{"compound": "hcp Rh", "space_group": "P63/mmc", "method": "optB88-vdW", "DOS near E_F (about ±0.2 eV) [states/eV per atom]": 1.690}
{"compound": "CuSnO2", "space_group": "P4mm", "system": "sheet, 2 layers", "method": "PBEsol+D3", "DOS near E_F (about ±0.2 eV) [states/eV per atom]": 0.308}
{"compound": "W3Ge2Si4", "space_group": "C2/m", "system": "(001) surface, 13.7 Å film", "method": "LDA", "DOS near E_F (about ±0.2 eV) [states/eV per atom]": 0.526}
{"compound": "Fe2PdPt", "space_group": "Pmmm", "system": "(1 1 0)-oriented surface, 8.7 Å thick layer", "method": "vdW-DF", "DOS near E_F (about ±0.2 eV) [states/eV per atom]": 0.878, "spin polarisation near the Fermi level [%]": -66.41, "largest on-site spin moment [Bohr magnetons]": 3.090}
{"compound": "AlCuNi", "space_group": "Cm", "system": "(0 1 0)-oriented surface, 6.8 Å thick layer", "method": "PBE", "DOS near E_F (about ±0.2 eV) [states/eV per atom]": 0.680}
{"compound": "ε-H2Hf", "space_group": "I4/mmm", "system": "(1 0 0)-oriented surface, 8.7 Å thick layer", "method": "PBEsol", "DOS near E_F (about ±0.2 eV) [states/eV per atom]": 0.375}
{"compound": "rocksalt NZr", "system": "(1 1 0)-oriented surface, 6.5 Å thick layer", "method": "PBE", "DOS near E_F (about ±0.2 eV) [states/eV per atom]": 0.493}
{"compound": "Au", "system": "(111) film, thickness: approx. 12 Å", "method": "PBE", "DOS near E_F (about ±0.2 eV) [states/eV per atom]": 0.304}
{"compound": "Ge2NiPt", "space_group": "P21/m", "method": "PBE+rVV10L", "DOS near E_F (about ±0.2 eV) [states/eV per atom]": 0.365}
{"compound": "LaNiZn", "space_group": "P-62m", "system": "(10-10)-oriented surface, 12.3 Å thick layer", "method": "PBE", "DOS near E_F (about ±0.2 eV) [states/eV per atom]": 0.796}
{"compound": "TiPdSi2", "space_group": "Pmc21", "method": "PBEsol", "DOS near E_F (about ±0.2 eV) [states/eV per atom]": 0.428}
{"compound": "beta-BW", "space_group": "Cmcm", "system": "(0 0 1)-oriented surface, 7.8 Å thick layer", "method": "r2SCAN", "DOS near E_F (about ±0.2 eV) [states/eV per atom]": 0.567}
{"compound": "Pd2Zn", "space_group": "Pnma", "system": "(0 1 0)-oriented surface, 8.4 Å thick layer", "method": "revPBE", "remark": "doubtful", "DOS near E_F (about ±0.2 eV) [states/eV per atom]": 0.324}
{"compound": "Fe3Mn2", "system": "(100) film, approx. thickness: 10 Å, orientation: {211} (parent cubic basis)", "method": "PBE", "DOS near E_F (about ±0.2 eV) [states/eV per atom]": 1.601}
{"compound": "PdBr2", "space_group": "R-3m", "system": "sheet, 1 layer", "method": "rev-vdW-DF2", "DOS near E_F (about ±0.2 eV) [states/eV per atom]": 2.105}
{"compound": "NTi", "system": "(0 0 1)-oriented surface, 19.1 Å thick layer", "method": "PW91", "DOS near E_F (about ±0.2 eV) [states/eV per atom]": 0.419}
{"compound": "Ta", "space_group": "Im-3m", "system": "(0 0 1)-oriented surface, 9.8 Å thick layer", "method": "PBEsol", "DOS near E_F (about ±0.2 eV) [states/eV per atom]": 0.829}
{"compound": "Na6SiTe", "space_group": "P-6m2", "method": "PBE", "DOS near E_F (about ±0.2 eV) [states/eV per atom]": 0.230}
{"compound": "COTi2", "space_group": "R-3m", "system": "(10-10)-oriented surface, 3.5 Å thick layer", "method": "PBEsol", "DOS near E_F (about ±0.2 eV) [states/eV per atom]": 0.654}
{"compound": "Ca2PdCd", "space_group": "Amm2", "method": "PBE", "DOS near E_F (about ±0.2 eV) [states/eV per atom]": 0.588, "average v_F [10⁵ m/s]": 4.861}
{"compound": "SiSnTe", "space_group": "P4/nmm", "system": "sheet, 1 monolayer", "method": "rVV10", "DOS near E_F (about ±0.2 eV) [states/eV per atom]": 0.459}
{"compound": "FePd3", "space_group": "Pmmm", "system": "(1 1 0)-oriented surface, 6.7 Å thick layer", "method": "PBE", "DOS near E_F (about ±0.2 eV) [states/eV per atom]": 0.986}
{"compound": "rock-salt LaS", "space_group": "Fm-3m", "system": "(001) surface, 8.7 Å film", "method": "PBE", "DOS near E_F (about ±0.2 eV) [states/eV per atom]": 0.387}
{"compound": "HfTa3", "space_group": "Cmmm", "method": "PBEsol", "DOS near E_F (about ±0.2 eV) [states/eV per atom]": 1.480}
{"compound": "ZrSi2", "space_group": "Cmcm", "method": "r2SCAN", "DOS near E_F (about ±0.2 eV) [states/eV per atom]": 0.195}
{"compound": "RhAl3", "space_group": "P4/mmm", "system": "(110) surface, 4.0 Å film", "method": "PBE", "DOS near E_F (about ±0.2 eV) [states/eV per atom]": 0.598}
{"compound": "HfMoN2", "space_group": "P-6m2", "system": "(11-20)-oriented surface, 4.4 Å thick layer", "method": "r2SCAN", "DOS near E_F (about ±0.2 eV) [states/eV per atom]": 0.688}
{"compound": "Co2Si", "space_group": "Pnma", "system": "(1 0 0)-oriented surface, 7.2 Å thick layer", "method": "r2SCAN", "DOS near E_F (about ±0.2 eV) [states/eV per atom]": 0.736, "spin polarisation near the Fermi level [%]": -41.94, "largest on-site spin moment [Bohr magnetons]": 1.916}
{"compound": "NNbTa", "space_group": "P4/nmm", "system": "(1 0 0)-oriented surface, 7.8 Å thick layer", "method": "PBEsol", "DOS near E_F (about ±0.2 eV) [states/eV per atom]": 0.752}
{"compound": "In", "space_group": "I4/mmm", "system": "(0 0 1)-oriented surface, 11.3 Å thick layer", "method": "LDA", "DOS near E_F (about ±0.2 eV) [states/eV per atom]": 0.531}
{"compound": "B2FeNi", "space_group": "Pmn21", "system": "(0 1 0)-oriented surface, 15.6 Å thick layer", "method": "LDA", "remark": "doubtful", "DOS near E_F (about ±0.2 eV) [states/eV per atom]": 0.640}
{"compound": "GePt2Si", "space_group": "Pmc21", "system": "(0 1 0)-oriented surface, 12.0 Å thick layer", "method": "r2SCAN", "remark": "doubtful", "DOS near E_F (about ±0.2 eV) [states/eV per atom]": 0.397}